Calculations on the CoPd₂(001) surface (space group C2/m) (17.8 Å film) with HSE03 yield a theoretical energy band gap of 0.00 eV.

Calculations on the Zr₄C₂SbS(112̄0) surface (space group P6̄m2) (6.8 Å film) with HSE06 hybrid DFT yield a theoretical energy band gap of 0.00 eV.

Calculations on the (110) surface of Nb4W3Mo4 (space group C2/m) (8.9 Å film) with HISS yield a theoretical energy band gap of 0.00 eV.

Calculations on the Mg₂PdAl(0001) surface (space group P6₃/mmc) (8.6 Å film) with HSE06 hybrid DFT yield a theoretical energy band gap of 0.00 eV.